Computed values

r²SCAN run on S-doped 4H-SiC (P6₃mc, 3.0×10²¹ cm⁻³, 6.25% of Si sites substituted), neutral impurity under periodic boundary conditions, cubic-like (k) site surrounded by 4 C, site-symmetry group m (Cs), cell held at the undoped r2SCAN lattice, without spin-orbit coupling (remark: not checked against measurements) finished: shift on doping of the lowest level into which the valence band edge splits = -0.074 eV, spectral weight of the lowest level into which the valence band edge splits = 44 %, shift on doping of the second-lowest level into which the valence band edge splits = 0.156 eV, spectral weight of the second-lowest level into which the valence band edge splits = 35 %
HSE06-D3(BJ)//r2SCAN+rVV10 run on GaF3(01-12) at its sixfold site, reaction Ga* + F* + H(Me2amd)(g) → Ga(Me2amd)* + HF(g) (Me2amd = N,N'-dimethylacetamidinate) at a top Ga atom (originally bonded to 6 F), 2.01 nm² cell (remark: not checked against measurements) finished: reaction energy of the ligand's uptake = -1.48 eV
r²SCAN run on C on Si at the coincident-site interface of tetragonal MoSi2 (110) and bcc Ta (110), 1 solute per 1.06 nm², 3:7 surface unit cell match, twist angle 24.7°, Ta strain 1.4% and -3.1% (remark: this method missed its lab check; an idealized interface, with no sites tried inside the Ta; the conductor would break within itself first) finished: Rice-Wang change in the work of separation per solute atom (negative if embrittling) (solute on the Ta fracture surface) = -2.07 eV, change in the work of separation per area (solute on the Ta fracture surface) = -0.31 J/m²
GGA-PBEsol run on Al-doped tetragonal (P42/nmc) HfO2 with Al on 12.5% of cation sites and compensating vacancies on 3.12% of O sites, polar-phase (111) in-plane lattice, ε∥ = +2%, this phase in its lowest-energy epitaxial orientation, single quasirandom Hf28Al4O62 supercell (remark: the same calculation in r2SCAN+rVV10 missed its lab check; the monoclinic phase is strongly distorted; the tetragonal cell is distorted, and is tetragonal only on average) finished: energy relative to the monoclinic film = -52.1 meV per formula unit
ωB97M-V/SMD//B3LYP-D4 run on the third transition state in the aqueous cleavage of the Si-N bond of SiF3-N(SiH3)2 (a cluster model of silicon nitride) by H3PO4, 2 further explicit waters, etchant at 1 mol/L, associative path; at this point: 2 H transfers finished: Si-N Wiberg bond order (bond to the leaving group) = 0.62, intrinsic atomic orbital charge on the central Si = 1.97 e, intrinsic atomic orbital charge on the leaving N = -1.26 e
LAK on r2SCAN geometries run on amorphous InGaZnO4 of low density (4.75 g/cm³), O atom (bonded to 1 In, 1 Ga and 1 Zn; to 2 In, 1 Ga and 1 Zn without the defect; 2.19 Å from the defect) at an O vacancy (charge +2; the missing O was bonded to 1 In, 1 Ga and 2 Zn; nearest metals Zn at 1.9 Å, Ga at 2.2 Å, In at 2.6 Å, Zn at 2.7 Å and Zn at 3.0 Å) (remark: such values missed their lab check; a learned potential made the glass; includes a lasting rearrangement of the glass) finished: quadrupole coupling C_Q of ¹⁷O = 5.91 MHz
HSE06 on r2SCAN+rVV10 geometries run on polar orthorhombic ZrO2 doped with 3.12% Ca (cation-site basis) with both compensating (1.56%) and uncompensated (3.12%) vacancies on the O sites, cell relaxed to zero stress, single Zr31CaO61 SQS, lowest-energy polarization inversion path found with no imposed uniformity, 32 f.u. finished: theoretical band gap (at the transition state) = 2.06 eV
r²SCAN run on amorphous Ga-Zn oxide (Ga:Zn = 2:1), Zn atom (bonded to 4 O; to 5 O without the defect; 2.46 Å from the defect) at an O vacancy holding two H (charge 0; as two H on metals; the missing O was bonded to 2 Ga and 2 Zn; nearest metals Ga at 2.2 Å, Ga at 2.4 Å, Zn at 2.5 Å, Zn at 2.6 Å and Ga at 3.6 Å) (remark: not checked against measurements; a learned potential made the glass; with the core hole its sign may differ) finished: initial-state Zn 1s binding-energy shift (relative to its element's mean in the defect-free film) = 0.53 eV, initial-state Zn 1s binding-energy shift (relative to the same atom without the defect) = 0.41 eV
r²SCAN run on O-site C with added F close to the a-Al2O3/a-InGaZnO4 interface, 6.3 angstroms inside the InGaZnO4 (amorphous) from interface 2 (remark: one site in one model; includes a wider rearrangement of the stack; a lower state of another sort isn't counted; an unsure charge correction; its depth differs with its charge; not checked against measurements) finished: binding energy (positive if bound) relative to a free F atom (Fermi level at the VBM of amorphous InGaZnO4) = 2.54 eV, binding energy (positive if bound) relative to a free F atom (Fermi level at mid-gap of amorphous InGaZnO4) = 3.29 eV, binding energy (positive if bound) relative to a free F atom (Fermi level at the CBM of amorphous InGaZnO4) = 4.63 eV
harmonic transition-state theory on rev-vdW-DF2 run on the reaction Mo(NH2)Cl5* + H* → Mo(NH2)Cl4* + HCl* on Mo/N-terminated β-Mo2N(001) (remark: this method missed its lab check on barriers; a much lower path may exist; only an estimate, as no saddle converged) finished: log10 of the forward rate constant in s⁻¹ (200 °C, per site at unit coverages) = -3.5, log10 of the forward rate constant in s⁻¹ (300 °C, per site at unit coverages) = -0.7, log10 of the forward rate constant in s⁻¹ (400 °C, per site at unit coverages) = 1.2, log10 of the backward rate constant in s⁻¹ (300 °C, per site at unit coverages) = -10.5
r2SCAN ΔSCF run on amorphous In-Ga oxide (In:Ga = 3:1), O atom (neighbours In at 2.05 Å (which has 4 O), In at 2.12 Å (6 O), In at 2.15 Å (6 O); 2.65 Å from the defect) at interstitial H (charge -1; as H on metal; nearest metals In at 2.0 Å, In at 2.1 Å, In at 2.1 Å, In at 2.4 Å and In at 4.0 Å) (remark: not checked against measurements; a learned potential made the glass; usually not the lowest form at this charge; without the cell's charged background, about 0.2 eV higher per unit of positive charge) finished: core-level O 1s binding-energy shift (relative to its element's mean in the defect-free film) = -0.13 eV
r2SCAN+rVV10 run on zinc blende Al0.75Sc0.25N co-doped with 8.33% Ca and 8.33% Ti on the cation sites, fully relaxed, single Al28Sc12Ti4Ca4N48 SQS finished: volume per cation site = 23.99 Å³
BEEF-vdW on rev-vdW-DF2 geometries run on clean hexagonal La2O3(0001) slab, ordered monolayer of the amine C6H7N (R-NH2 → RNH2*, R = phenyl), 4.99 molecules/nm², 2 per cell (remark: this kind of calculation missed its lab check; such changes were mostly too negative) finished: change in work function on coating (the step in the vacuum level, with no band bending) = -0.36 eV
PBEsol on r2SCAN geometries run on nickel silicide Ni2Si in Pnma, no. 62, vacancy-mediated Hf diffusion, at a Ni lattice site with a paired Ni vacancy, cell axes ordered b < a < c (remark: not checked against measurements; activation energies built on it missed their lab check) finished: migration barrier (along [100]) = 1.93 eV, upper bound on the migration barrier (within the (001) plane) = 1.98 eV, upper bound on the migration barrier (in all three dimensions) = 2.14 eV, top of the highest hop in which the guest moves (above the lowest guest-vacancy pair) = 1.87 eV
r2SCAN+rVV10 run on CH_S substitutional complex in monolayer 1T-ZrS2 without substrate finished: most stable charge with Fermi level in mid gap = -1 e
DD-PBE0 on HSE06 geometries run on baddeleyite-type HfO2, F–Sc complex (F_O–Sc_Hf), charge -1, spin 1/2, on the O site with 3 Hf at a mean 2.08 Å, about C1 symmetry, nucleus: Hf with 7 O at 2.04 to 2.26 Å, 5.67 Å from the atom with the most spin (remark: hardly checked against measurements for such a metal; the orbital term is left out, and may be large; the isotropic part lacks core polarization) finished: isotropic ¹⁷⁷Hf hyperfine coupling a = 18.2 MHz, axial ¹⁷⁷Hf hyperfine coupling b (A∥ = a + 2b) = -0.45 MHz
PBEsol ΔSCF on r2SCAN+rVV10 geometries run on Si(100)(2×1) with 0.5 ML OH and 0.5 ML H paired on each dimer, with OH confined to one side of the row, C atom (in C2H2; bonded to H and C, and to Si of the surface; one of 2 alike) of reacted C2H2 (inserted into a surface Si-Si bond), coverage = 0.85/nm2 (remark: not checked against measurements; the surface is metastable, as it has a lower form; other products may be lower; less sure, as electrons probably drifted into a level that the hole pulls down) finished: core-level C 1s binding-energy shift (relative to C bonded to H and C in gaseous C2H2) = -3.23 eV
transition-state theory on RPBE with r2SCAN+rVV10's prefactor run on a single Co adatom on two layers of pseudomorphic Rh on Cu(111) (remark: not checked against measurements; probably depends on the cell's size; the added element's arrangement is assumed; the prefactor is assumed, and may be tenfold off) finished: rate per path of hopping in the easiest direction (25 °C) = 1.1e+10 s⁻¹, rate per path of hopping in the easiest direction (100 °C) = 3.2e+10 s⁻¹, rate per path of hopping in the easiest direction (250 °C) = 1.2e+11 s⁻¹
rev-vdW-DF2 run on adsorbate-free rutile-type TiO2(110), ordered monolayer of the phosphonic acid C7H9O3P (R-PO(OH)2 → RPO3H* + H*, R = benzyl, H* on a surface anion), 5.23 molecules/nm², 2 per cell (remark: this kind of calculation missed its lab check; sensitive to the slab's thickness; such changes were mostly too negative; not every molecule is bonded to the surface; protons moved, so the layer isn't quite the equation's product) finished: change in work function on coating (the step in the vacuum level, with no band bending) = -1.51 eV
r²SCAN run on Ga2O3 in the amorphous phase, O atom (bonded to 3 Ga at 1.84 to 2.04 Å), no defects, quench #8 (remark: such values missed their lab check; a learned potential made the glass) finished: quadrupole coupling C_Q of ¹⁷O = 5.56 MHz, field-gradient asymmetry η = 0.28
r2SCAN ΔSCF on r2SCAN+rVV10 geometries run on clean CoSi2(111) surface with Si–Co–Si trilayer termination, surface Si atom (bonded to 4 Co, and to Hf of the adsorbate; 1.5 Å below the adsorbate-free surface's top heavy atom) beside intact adsorbed HfCp(NMe2)3, coverage = 0.91/nm2 (remark: its lab check passed, but had no case like this; partly dissociated, with a bond stretched by over 18%) finished: core-level Si 2p3/2 binding energy (from the Fermi level, calibrated to one measured line) = 99.36 eV, core-level Si 2p3/2 binding-energy shift (relative to the substrate's own line) = -0.03 eV, initial-state part of the Si 2p3/2 shift (relative to the substrate's own line) = 0.02 eV, final-state (screening) part of the Si 2p3/2 shift (relative to the substrate's own line) = -0.05 eV
r²SCAN run on an O vacancy with added 2 H near the interface of orthorhombic HfO2(100) on amorphous SiO2, 0.7 Å into the orthorhombic HfO2 from interface 1 (remark: one site in one model; a lower state of another sort isn't counted; not checked against measurements) finished: binding energy (positive if bound) relative to 2 separate atoms of interstitial H 6.1 Å into the orthorhombic HfO2 (Fermi level at mid-gap of orthorhombic HfO2) = 1.69 eV
RPBE run on Mg diffusion along the coincidence interface of Ir(111) with Ti-terminated TiN(111), matched at 16:13 surface cells, rotated by 13.9°, TiN strained by 0.8% and 0.8% (remark: the same calculation in r2SCAN missed its lab check; an idealized interface; metastable, as the host can rebuild around the defect) finished: energy of the pair of substitutional Mg and a vacancy on Ir sites above the most stable state of Mg there = 1.20 eV
CCSD(T)//ωB97X-D3(BJ) run on gas-phase dissociation InMe3(NCMe) → InMe2(NCMe) + CH3, NCMe: acetonitrile (remark: not checked against measurements) finished: bond dissociation energy at 0 K = 2.83 eV
r2SCAN+rVV10 run on α-quartz SiO2(10-10) with 7.6 vicinal silanols per nm², after replacing 5.3 OH per nm² by Cl, 1.31 nm² surface cell finished: shift of the vacuum level from the unmodified surface (against the potential deep in the slab) = 0.17 eV
HSE06 ΔSCF on r2SCAN+rVV10 geometries run on hydroxylated rutile SnO2(110), with 4.7 terminal OH and 4.7 bridging OH per nm², C atom (in C2F3O2; bonded to 3 F and C) of the adsorbed product of the step OH* + CF3COOH → O2CCF3* + H2O, coverage 0.78 per nm² (remark: not checked against measurements; the product may have lower forms) finished: core-level C 1s binding-energy shift (relative to C bonded to 3 F and C in gaseous CF3COOH) = -1.86 eV
r2SCAN on r2SCAN+rVV10 geometries run on hydroxylated (0001) slab of wurtzite ZnO (bridging OH: 5.6 nm⁻²), surface O atom (bonded to H and 2 Zn; accepting an H bond from O; 0.1 Å above the adsorbate-free surface's top heavy atom) beside reacted iPrOH (split into C3H7O (on Zn) and H (on O)), coverage = 0.92/nm2 (remark: the slab has an unscreened polarization field; other products may be lower) finished: Bader charge of O (ground state) = -1.30 e, Bader charge of O (with the core hole, counting its charge) = -0.81 e
rev-vdW-DF2 run on atomic O adsorbed on Ru(0001) precovered with 11.8 F per nm², 1.02 nm² cell finished: net Bader charge on the adsorbate = -0.78 e, work function change on adsorption = 0.14 eV, highest harmonic wavenumber of the adsorbate = 511 cm-1
ωB97M-V on a saddle from the learned potential OrbMol-v2 run on abstraction SiH2Cl2(g) + F(g) → SiHCl2(g) + HF(g) (remark: not checked against measurements; DFT didn't confirm this saddle) finished: transition-state electronic energy relative to the separated reactants (doublet path) = -2.5 kJ/mol
r2SCAN-D4//ωB97X-D3(BJ) run on WBr5 + GeH3 → WBr4 + GeH3Br (abstraction, gas phase) (remark: the same calculation in ωB97M-V missed its lab check on transition metals' reaction enthalpies; strong spin-orbit coupling is left out) finished: reaction enthalpy at 298 K = -152.4 kJ/mol
PBE0-D3(BJ)/SMD//B3LYP-D4 run on H3O⁺-mediated Si–Ge bond hydrolysis in SiH(GeH3)2–GeH3 (SiGe cluster model) in aqueous solution, direct reaction in 1 M etchant without forming an adduct, 3 extra explicit solvent waters (remark: this method missed its lab check; the change with temperature is unreliable; probably too high, as the hydronium must stay beside the bond; ωB97M-V's barriers for Ge and SiGe are far above those from measured etch rates) finished: log10 of the Eyring rate per bond in s⁻¹ (80 °C, 1 mol/L of etchant) = -14.0, log10 of the Eyring rate per bond in s⁻¹ (160 °C, 1 mol/L of etchant) = -10.9
RPBE//rev-vdW-DF2 run on Si2H6* → SiH3SiH2* + H* on Si-terminated C54-TiSi2(111) with preadsorbed CH3 at 10.3 nm⁻², surface cell area 1.36 nm² (remark: the surface itself rearranges; the layer rearranges into a lower form than its reference; an adsorbed state may be short-lived; the layer has a lower arrangement that the search missed; counts from the reactant's rearranged layer; may include a further rebuilding of the surface; the barrier may be too low, as DFT didn't follow the whole path; the reactant is unbound in this method, so this means little) finished: activation barrier from the adsorbed reactant = 2.54 eV